| compound | symmetry | case | method | remark | γ_surf [J m⁻²] |
|---|---|---|---|---|---|
| (110) Hf₂NbCN₂ surface | #107 | 9.0 Å slab | r2SCAN meta-GGA | - | 1.6 |
| (110) Ba₂CaFeO₆ surface | #225 | 11.5 Å slab | BEEF-vdW | doubtful: it includes the strain energy of another functional's geometry | 1.1 |